Computed values

B1 CaSe (on the r2SCAN+rVV10 structure) was studied in HISS, where its calculated bandgap energy equals 3.41 eV. In experiments on it, the band gap is 3.85 eV (NaCl type, single crystal, 2 K, indirect, X conduction band to Γ valence band).